Simulation summary

r2SCAN run on Zr₂RuRh [No. 123] finished: unsigned quadrupole coupling constant (QCC) of Ru = 22.4 MHz, highest pure quadrupole resonance frequency of ruthenium = 6.71 MHz, Vzz(Rh) = 0.92 ×10²¹ V/m², asymmetry parameter of the electric field gradient at Rh = 0.00
r2SCAN run on Na₂Ta₂(P₂O₇)₃ [No. 176] finished: volume per atom = 15 Å³ per atom
r2SCAN run on W₂AlGe₃ [No. 99] finished: DOS at the Fermi level = 0.33 per eV per atom
r2SCAN run on Y₂Ru₅GeB₂ [No. 127], 99Ru Mössbauer spectrum finished: site-averaged isomer shift δIS (rel. to Ru metal) = -0.32 mm/s
r2SCAN run on Zr₄AuC₃ [No. 194] finished: intraband plasma frequency = 3.27 eV, rms Fermi velocity ⟨v_F²⟩^(1/2) = 3.84 ×10⁵ m/s, ρλ = 20.3 ×10⁻¹⁶ Ω m², min. plasma freq. = 2.62 eV, ħω_p (max) = 3.55 eV, ρ × λ (best axis) = 17.8 ×10⁻¹⁶ Ω m²
r2SCAN run on Ca₄MgAl₃ [No. 57] finished: avg. Bader charge (Ca) = 1.27 e, avg. Bader charge (Mg) = 0.73 e, avg. Bader charge (Al) = -1.93 e
r2SCAN+rVV10 run on C₈H₆CuN₈ [No. 15] finished: effective DOS Nv (T = 300 K) = 3.9e+20 cm⁻³, E(VB) − E(VB−1) in the spin channel of the valence-band maximum = 0.00 eV, separation of the valence-band edges of the two spin channels = 0.04 eV
r2SCAN run on Ta₆Mo₅Ga [No. 71] finished: intraband plasma frequency = 4.13 eV, rms Fermi velocity ⟨v_F²⟩^(1/2) = 4.38 ×10⁵ m/s, ρλ = 13.5 ×10⁻¹⁶ Ω m², min. plasma freq. = 3.86 eV, ħω_p (max) = 4.29 eV, ρ × λ (best axis) = 12.0 ×10⁻¹⁶ Ω m²